Fe3Se (Cmcm, #63) / DFT-r2SCAN / net magnetic moment μ 2.2 μ_B/atom
Fe6ZnGe (P4/mmm, #123), (001) plane strained biaxially by +1.6%, remaining dimensions unchanged / DFT-PBEsol / net magnetic moment μ 1.7 μ_B/atom